DFT results

surface reaction NH3* → NH2* + H* over Ru(10-15) at a Me-amd coverage of 2.4 per nm², 1.69 nm² cell, Me-amd: N,N'-dimethylacetamidinate
functional: rev-vdW-DF2
N–H distance in the transition state, breaking bond: 1.57 Å
magnitude of the imaginary vibrational wavenumber at the saddle point, slab kept rigid: 1090 cm^-1
Bader charge on the adsorbate in the transition state (net): -0.30 e
ZPE correction to the forward barrier: -0.25 eV

reaction Hf(N(CH3)2)(NH2)(Cp)* → Hf(N(CH3)2)Cp(NH)* + H* on Hf/N-terminated HfN(100)
functional: rev-vdW-DF2
remark: the barrier may be too low, as DFT didn't follow the whole path
N–H distance in the transition state, breaking bond: 1.36 Å
magnitude of the imaginary vibrational wavenumber at the saddle point, slab kept rigid: 1471 cm^-1
Bader charge on the adsorbate in the transition state (net): -0.63 e
ZPE correction to the forward barrier: -0.16 eV